Simulation summary

Q: What does rMS-RPBEl give for a Ba<sub>2</sub>Sr<sub>3</sub>Pd(100) slab in Immm (11.0 Å thick) (remark: doubtful: it includes the strain energy of another functional's geometry)?
A: The surface energy γ is 0.41 J/m².

Q: What does PBEsol give for Ba3SrCa2O6 in P-62m?
A: The formation energy is -2.70 eV per atom.

Q: What does HSE06 give for P substituting for S in CsGdS2 in P63/mmc (1 in 16)?
A: The theoretical max. energy gap near E<sub>F</sub> is 1.678 eV, the theoretical energy gap between occupied and unoccupied states is 0.000 eV, the M<sub>tot</sub> per cell is 55 Bohr magnetons and the largest single-site spin moment (m<sub>max</sub>) is 6.863 Bohr magnetons.

Task: estimate the WC result for Lu substituting for Ba in Ba2LaRuO6 in P-1 (12.5% Lu) (remark: not the ground state).
Answer: M<sub>tot</sub> per cell 11 Bohr magnetons and largest single-site spin moment (m<sub>max</sub>) 1.823 Bohr magnetons